Computed values

Formula & Space group & Case & Functional & Remark & Mean electron effective mass [electron masses] \\
\hline
KF & Fm$\bar{3}$m, cubic & 7.5 GPa & PBE & - & 0.53 \\
La4MgOS6 & P63mc & +1% uniaxial strain along [0001] & r2SCAN & doubtful & 3.72 \\
Li2H2NCl & Pm & - & PBE & - & 0.42 \\
SnSi$_{3}$O$_{8}$ & C2, monoclinic & - & PBEsol & - & 0.71 \\
ScHf$_{2}$TaO$_{8}$ & I$\bar{4}$, tetragonal & under biaxial strain of +1% in the (001) plane & PBE & - & 1.75 \\
MgZnSSe & Pmm2 & +1% uniaxial strain along [001] & PBEsol+SOC & - & 0.17 \\
Ge$_{3}$SiO$_{8}$ & P2/m, monoclinic & under biaxial strain of +1% in the (100) plane & PBE & - & 0.25 \\
SiGe$_{5}$N$_{8}$ & I$\bar{4}$, tetragonal & - & PBEsol & - & 0.25 \\
Zr3N2O3 & Cmc21 & -1.5% biaxial strain in the (001) plane & r2SCAN & doubtful & 1.16 \\
GaAl$_{3}$P$_{3}$As & R3m, rhombohedral & under uniaxial strain of +3% in the [0001] direction & LDA & - & 0.33 \\
YNbO$_{4}$ & P$\bar{4}$2$_{1}$m, tetragonal & - & PBEsol & - & 1.34 \\
Si$_{2}$GeO$_{6}$ & C222, orthorhombic & under uniaxial strain of -2% in the [100] direction & PBEsol+D3 & - & 1.58 \\
Li2TaNbO6 & R-3 & - & PBEsol & - & 0.60 \\
α-NaAlO$_{2}$ & R$\bar{3}$m, rhombohedral & under biaxial strain of +2.4% in the (0001) plane & PBEsol & - & 0.37 \\
In$_{2}$AlGaN$_{4}$ & P3m1, trigonal & - & PBEsol & - & 0.10 \\
Ga$_{2}$AlN$_{3}$ & Imm2, orthorhombic & under uniaxial strain of -1% in the [010] direction & PBEsol & - & 0.21 \\
La$_{4}$O$_{4}$SSe & P2/m, monoclinic & under biaxial strain of +1.2% in the (001) plane & PBE & - & 1.00 \\
CrMoO6 & - & sheet & rSCAN & - & 1.06 \\
LaAgTa$_{2}$O$_{7}$ & I$\bar{4}$m2, tetragonal & under uniaxial strain of -2% in the [110] direction & r2SCAN+D3(BJ) & - & 0.54 \\
SnGeBi2Te5 & P1 & P1 order with 56% unlike pairs & PBEsol & doubtful: the gap is so narrow that the bands may be inverted & 0.12 \\
Ca$_{3}$SnNb$_{2}$O$_{9}$ & P$\bar{3}$m1, trigonal & - & PBEsol & doubtful & 0.62 \\
gamma-Zn$_{3}$P$_{2}$O$_{8}$ & - & - & GLLB-SC & - & 0.47 \\
InAlN$_{2}$ & P$\bar{6}$m2, hexagonal & - & SCAN & - & 0.16 \\
Al$_{5}$C$_{3}$N & P6$_{3}$/mmc, hexagonal & uniaxial ε_[0001] = +2%, ε$_{⊥}$ = 0 & PBE+D3 & - & 0.35 \\
Hf$_{3}$S$_{4}$Se$_{2}$ & P$\bar{3}$m1, trigonal & - & r2SCAN & - & 0.55 \\
GeSiO$_{4}$ & C2, monoclinic & 4 GPa & optB88-vdW & - & 0.53 \\
Ge$_{4}$N$_{4}$OS & Cm, monoclinic & - & vdW-DF-cx & - & 0.32 \\
In$_{2}$ClBr & R$\bar{3}$m, rhombohedral & - & PBE & doubtful & 0.25 \\
LaGe2TaO8 & I-4m2 & - & revPBE & - & 0.42 \\
rhombohedral BiAlO$_{3}$ & - & under biaxial strain of -1.5% in the (0001) plane & r2SCAN & - & 0.36 \\
schuetteite (Hg$_{3}$SO$_{6}$) & P3$_{1}$21, trigonal & (0001) plane strained biaxially by +2.4%, remaining dimensions unchanged & rev-vdW-DF2 & doubtful: the gap is so narrow that the bands may be inverted & 0.34 \\
RbCsMg2F6 & P4/mmm & - & LDA & - & 0.44 \\